Simulation summary

cinnabar (HgS) (P3<sub>2</sub>21, No. 154), (10-10) surface plane, 11.9 Å thick film by DFT (PBEsol) -> avg. NN distance r<sub>NN</sub> 2.360 Å, slab thickness between the outermost nuclei 12.50 Å, shortest interatomic distance 2.339 Å
TaW (Cmmm), (010) surface, 4.6 Å film by DFT (PBE) -> avg. NN distance r<sub>NN</sub> 2.681 Å, slab thickness between the outermost nuclei 2.295 Å, shortest interatomic distance 2.561 Å